Computed values

Formula & Case & Theory & Remark & Binding energy offset of the hafnium 4f7/2 photoemission peak from the substrate's own peak [eV] \\
\hline
fluorinated ($\bar{1}$11) face of monoclinic-phase HfO$_{2}$ carrying 18.3 fluorine atoms per square nanometer & surface Hf atom (bonded to 3 O and 4 F, and to F of the adsorbate; 2.2 Å below the adsorbate-free surface's top heavy atom) beside intact adsorbed SiF4, coverage 0.76 per nm² & HSE06 ΔSCF on r2SCAN+rVV10 geometries & its lab check passed, but had no case like this; the surface is metastable, as it has a lower form; less sure for a transition metal in a compound & 1.15 \\